DFT results

When Ga5Bi2AsSb2 (I-4m2) is calculated with r²SCAN, the D_calc is 6.256 g/cm3, the average nearest-neighbour interatomic distance is 2.634 Å, the a is 4.333 Å, the cell parameter along the c axis is 30.68 Å and the Bi-site bond length averaged over the 4 nearest neighbours is 2.710 Å.

We ran r²SCAN on HgBeP (P63/mmc) and found that its D_calc is 7.423 g/cm3, its average nearest-neighbour interatomic distance is 2.455 Å, its a is 3.660 Å, its cell parameter along the c axis is 9.279 Å and its Hg-site bond length averaged over the 12 nearest neighbours is 3.138 Å.